DFT results

- Br/Cu(111) at a coverage of 4.6 atoms/nm², recoil ejection of Br from the surface, bromine at a depth of 0.01 Å from the slab's highest atom, attached through 3 Br–Cu bonds, recoiling perpendicularly outward, 0 K, 0.66 nm² cell: r²SCAN+rVV10 on r²SCAN geometries (remark: the same calculation in r2SCAN missed its lab check on differences between elements' cohesive energies) frozen-atom removal energy (to take neutral Br far away with every atom frozen) 3.46 eV
- ZrO₂ with the monoclinic P21/c structure, Ga acceptors on 6.25% of the cation sublattice, O-site vacancies (1.56%) providing charge compensation, no applied stress, one SQS realization with cell contents Zr₃₀Ga₂O₆₃: r²SCAN+rVV10 mean static permittivity (at fixed strain) 19.4, lowest principal static permittivity (at fixed strain) 16.3, middle principal static permittivity (at fixed strain) 20.1, highest principal static permittivity (at fixed strain) 21.8
- SiH₄/α-MoO₃(010) adsorption system, bare surface, associative (non-dissociative) adsorption at 0.77 nm⁻²: r²SCAN+rVV10 (remark: at best metastable, as a reacted form is lower in r2SCAN+rVV10) net Bader charge on the adsorbate 0.03 e, vacuum level shift on adsorption -0.07 eV
- TiSi₂ (titanium silicide) (space group Fddd), C54 phase, b < a < c, uniaxial tension along [011], all other stress components relaxed: RPBE (remark: the same calculation in r2SCAN missed its lab check; in r2SCAN an instability sets in before the peak) ideal tensile strength (first peak of the true stress) 24.9 GPa